Simulation summary

Pd<sub>4</sub>V<sub>3</sub> (space group P6/mmm, #191), neutral Pd-on-vanadium antisite, 28-atom simulation cell; DFT (r2SCAN); mean density of states in a window of roughly ±0.4 eV centred on E<sub>F</sub> 0.841 states/eV per atom